Computed values

bixbyite In2O3, N_O-Zn_In pair, charge +3, spin 1/2, on the In site with 6 O at a mean 2.19 Å, about C1 symmetry, nucleus: In with 5 O at 2.07 to 2.17 Å, 3.69 Å from the atom with the most spin; HSE (remark: the sign means little, as η is near 1); indium-115 quadrupole coupling constant eQV_zz/h: -192 MHz; EFG asymmetry parameter η: 0.91